First-principles data

| Formula | Symmetry | Case | Method | Remark | Result |
|---|---|---|---|---|---|
| ScIn2N3 | P-3m1 | - | PBEsol | - | stiffness matrix element C13 99.57 GPa; stiffness matrix element C33 354.8 GPa; stiffness matrix element C44 91.88 GPa; Hill-averaged Poisson ratio 0.257; polycrystalline longitudinal sound velocity 6.812 km s⁻¹; v$_{t}$ (polycrystal) 3.894 km s⁻¹ |
| Au | Im-3m | - | WC | - | electronic density of states near the Fermi level (within about 0.4 eV) 0.275 states/eV per atom |
| ZnGa$_{2}$SeTe$_{3}$ | P1 | - | PET-OMat-S (machine-learned potential) | - | θ$_{D}$ from elastic constants 206.1 K |
| ScMnFe$_{2}$C | P4/mmm | neutral H interstitial (H$_\text{i}$), calculated in a cell of 40 atoms | r2SCAN | - | electronic density of states near the Fermi level (within about 0.4 eV) 0.794 states/eV per atom; spin polarisation near the Fermi level -31.95 %; total spin moment per cell 22.43 Bohr magnetons; largest on-site spin moment 2.354 Bohr magnetons |
| HfTa$_{2}$Nb$_{3}$N$_{6}$ | P$\bar{6}$m2 | neutral native N interstitial (N$_\text{i}$), supercell size: 48 atoms, reference: pure elements | AM05 | doubtful: it includes the strain energy of another functional's geometry | formation enthalpy 3.6 eV |
| magnesium sesquicarbide (Mg$_{2}$C$_{3}$) | C2/m | - | AM05 | - | calculated maximum gap around the Fermi energy 1.593 eV; calculated E$_{gap}$ (HOMO-LUMO) 1.593 eV |
| vanadium dioxide(R) | - | (100) slab, thickness t = 4.5 Å | LDA | - | electronic density of states near the Fermi level (within about 0.2 eV) 0.422 states/eV per atom; spin polarisation near the Fermi level 98.02 %; largest on-site spin moment 1.159 Bohr magnetons |
| orthorhombic perovskite strontium zirconate | Pnma | Ge incorporated on the O sublattice (Ge$_\text{O}$) (site 1 of 2), 1 out of 24 | PBEsol | - | calculated maximum gap around the Fermi energy 1.636 eV; calculated E$_{gap}$ (HOMO-LUMO) 0.402 eV |